AM05 predicts that Pt<sub>10</sub>PbGe (#2) has an electronic density of states near the Fermi level (within about 0.4 eV) of 0.783 states/eV per atom. GAM predicts that Ti3Nb2AlRu6 (C2/m) has an electronic density of states near the Fermi level (within about 0.4 eV) of 0.424 states/eV per atom and a TiNbRu<sub>2</sub>–TiAlRu<sub>2</sub> mixing energy (P4/mmm endmembers as reference) of -58.84 meV per atom. GGA-PBEsol gives CVMo (#10) an electronic density of states near the Fermi level (within about 0.4 eV) of 0.504 states/eV per atom, a highest Γ-point phonon frequency of the simulation cell of 754.4 cm⁻¹ and a CV<sub>2</sub>–CMo<sub>2</sub> mixing energy (P-3m1 endmembers as reference) of -26.37 meV per atom. r²SCAN predicts that Ca2Pd2CoNiP4 (C222) has an electronic density of states near the Fermi level (within about 0.4 eV) of 0.446 states/eV per atom, a spin polarization near the Fermi level of -17.12 %, a highest Γ-point phonon frequency of the simulation cell of 383.9 cm⁻¹, a max. atomic spin moment m<sub>s</sub> of 1.391 μB and a CaPdNiP<sub>2</sub>–CaPdCoP<sub>2</sub> mixing energy (I-4m2 endmembers as reference) of 4.518 meV per atom.